Simulation summary

Mg-Ga-Al compound MgGa₂Al₂ in #139, (100) facet, 10.3 Å thick layer by DFT-HSE06 (remark: doubtful) -> DOS near E_F (about ±0.2 eV) 0.322 states/eV per atom
CaZn₂AlSi (calcium zinc aluminum silicide) in #119 by r2SCAN+rVV10 -> DOS near E_F (about ±0.2 eV) 0.175 states/eV per atom
ordered Ta₀.₅Nb₀.₅W₀.₅Mo₁.₅ in #11, (100) facet, 13.5 Å thick layer by DFT-r2SCAN (remark: doubtful) -> DOS near E_F (about ±0.2 eV) 0.612 states/eV per atom
ordered Ta₀.₅Nb₁.₅CN in #187, (11-20) facet, 6.0 Å thick layer by DFT-r2SCAN -> DOS near E_F (about ±0.2 eV) 0.520 states/eV per atom
SrFeRhAs₂ (strontium iron rhodium arsenide) in #119 by r2SCAN+rVV10 -> DOS near E_F (about ±0.2 eV) 0.415 states/eV per atom
CaNiSi₂ (calcium nickel silicide) in #194, (11-20) facet, 5.8 Å thick layer by DFT-HSE06 (remark: doubtful) -> DOS near E_F (about ±0.2 eV) 0.372 states/eV per atom
D011 nickel trialuminide, (001) facet, 4.8 Å thick layer by DFT-r2SCAN -> DOS near E_F (about ±0.2 eV) 0.314 states/eV per atom
Ba2Au in I4/mcm, (100) surface, 3.9 Å film by DFT-HSE06 -> DOS near E_F (about ±0.2 eV) 0.701 states/eV per atom